{"formula": "Cd3BeS4", "sg": "P-43m", "xc": "r2SCAN+rVV10", "total magnetic moment per atom [Bohr magnetons per atom]": 0.00}
{"formula": "Zr2FeGa8", "sg": "P4/mmm, tetragonal", "case": "(113) face", "xc": "r2SCAN meta-GGA", "electron work function [eV]": 4.43}